Computed values

* amorphous GaZnO_x (Ga/Zn = 2/1), O atom (neighbours Ga at 1.83 Å (which has 4 O), Zn at 1.96 Å (4 O), Zn at 2.00 Å (4 O)), pristine, quenched model 4, 1 eV broadening, energies calibrated against the measured ZnO peak: r²SCAN with half a core hole (remark: such values missed their lab check; a learned potential made the glass) oxygen K-edge XAS onset (0.25 Mb cross-section threshold) 532.40 eV, intensity-weighted mean energy of the O K-edge absorption (528–548 eV) 538.57 eV, photon energy of the 1st of 2 absorption maxima at the oxygen K edge 535.3 eV, O K-edge photoabsorption peak location (no. 2 of 2) 538.5 eV